We ran DFT (r2SCAN) on ZnScRbBr6 (P312, No. 149) (remark: doubtful) and found that its orientationally averaged effective hole mass (harmonic average) is 2.078 m_0.

We ran PBEsol+DMFT on ZrTaMo2 (Fm-3m) and found that its largest long-lived d-shell local moment in the paramagnetic state is 0.156 Bohr magnetons, its max. d-shell μ_inst is 1.766 Bohr magnetons and its effective mass enhancement is 1.095.

We ran DFT (r2SCAN) on AlMo5 (Cmmm, No. 65) and found that its density is 9.089 g/cc, its average nearest-neighbor distance ⟨dNN⟩ is 2.695 Å, its unit-cell edge length a is 4.401 Å, its lattice parameter b is 13.19 Å, its lattice constant c is 3.191 Å and its mean radius of the first coordination shell around the molybdenum site is 2.873 Å.

When Pt2Te (P63/mmc) (+3% uniaxial strain along [1-100]) is calculated with hybrid DFT (HSE06), the volume per atom is 19.4 Å³ per atom.

When Ca2BaBr6 (P-31m, No. 162) (+1.2% uniaxial strain along [0001]) is calculated with hybrid DFT (HSE06), the volume per atom is 37.6 Å³ per atom.

We ran DFT (PBEsol) on PbSi4C5 (R3m) and found that its C44 is 108.8 GPa, its Voigt-Reuss-Hill Poisson ratio ν_VRH is 0.212, its aggregate compressional wave velocity VP is 8.207 km s⁻¹, its isotropic aggregate VS is 4.961 km s⁻¹ and its θD from the mean sound velocity is 718.9 K.

We ran r2SCAN+rVV10 on Zn3PbS3Te (P3m1, No. 156) (on the lattice of HgZn3S3Te) and found that its theoretical bandgap is 0.83 eV.

When ZnCuGe (F-43m, No. 216) is calculated with DFT (PBEsol), the θD from the mean sound velocity is 274.4 K.

We ran hybrid DFT (HSE06) on In3GaP3Sb (R3m) (-3% uniaxial strain along [1-100]) and found that its theoretical bandgap is 0.59 eV.

We ran WC on ilmenite-type zinc metastannate (+3.6% uniaxial strain along [0001], other dimensions held) (remark: without LO-TO splitting) and found that its highest-frequency Γ mode without LO–TO splitting is 576 cm-1.

When 4H-Ag (P63/mmc) (+2.4% uniaxial strain along [11-20]) is calculated with DFT (LDA), the lowest zone-centre optic mode frequency (negative when imaginary) is 52.08 cm-1.

We ran hybrid DFT (HSE06) on La2Co5NiCu4 (Cmmm) (remark: doubtful: the average over energy may be far from the value at the Fermi level itself, and can even change the other way) and found that its electronic density of states near the Fermi level (within about 0.4 eV) is 0.289 states/eV per atom.